Simulation summary

We ran DFT (LDA) on W2VTaS8 [Pmm2] and found that its computed band-gap energy is 0.00 eV.